DFT results

Calculations on the reaction O-H* + MoO2Cl2 → O-MoO2Cl* + HCl at a full inhibitor layer of butanethiol (bound by BuSH + OH* → C4H9S* + H2O; 3.8 per nm²), less one molecule per cell, on OH-terminated monoclinic HfO2(-111) (2.3 terminal and 2.3 bridging OH nm⁻²) (A = 1.31 nm² per cell) with rev-vdW-DF2//r²SCAN+rVV10 (remark: not checked against measurements; from a constrained structure, not a true saddle) yield a ΔE_TS (vs. separated reactants) of -0.66 eV, an E_a from the adsorbed state of 1.01 eV and a ΔE‡ shift of the TS level by the inhibitor (inhibited − uninhibited, best site on each) of 0.89 eV.
Calculations on a full inhibitor layer of phenol (bound by phenol → C6H5O* + ½ H2) on clean (100)-oriented TiN surface (5.6 molecules per nm² in a 1.78 nm² surface cell) with rev-vdW-DF2//r²SCAN+rVV10 (remark: r2SCAN+rVV10 missed its lab check on layers' densities and losses; its electronic state is in doubt) yield a mean ΔE_rxn per molecule of -1.36 eV.